DFT results

r²SCAN predicts that a (100)-oriented surface of PbB2Se4 (I422) (film thickness 7.4 Å) has an ionization potential of 5.78 eV.
r²SCAN predicts that In3Ga2AlAs6 (P2) has a lattice constant a of 5.878 Å, a lattice constant b of 5.920 Å and a lattice constant c of 9.274 Å.